## Mg₂Sb (I4/mmm)
vdW-DF2 results
heat of formation: -0.20 eV atom⁻¹

## MoWS₃Se (P3m1)
LDA+SOC results
remark: doubtful: it includes the strain energy of another functional's geometry
heat of formation: -0.95 eV atom⁻¹

## SnS (P6₃mc)
HSE results
calculated lowest direct band-gap energy E_dir: 1.232 eV
experiment: SnS (orthorhombic, Pnma): smallest direct gap 1.3 eV

## Ni₄MgSrO₈ (I-4m2), spins ferromagnetic
mBJ results
maximum spin magnetic moment on a single atom: 1.071 μ_B